First-principles data

Within transition-state theory on PBEsol, one Cr adatom at the triangular-microfaceted B step of the Rh(111) surface (remark: the same calculation in r2SCAN+rVV10 missed its lab check on barriers; the search for paths was incomplete; a saddle lies slightly off the traced path) is found to have a rate per path of hopping along the step's foot (25 °C) of 5.7e+07 s⁻¹, a rate per path of hopping along the step's foot (100 °C) of 4.4e+08 s⁻¹, a rate per path of hopping along the step's foot (250 °C) of 4.5e+09 s⁻¹ and a rate per path of hopping along the step's foot (400 °C) of 1.6e+10 s⁻¹.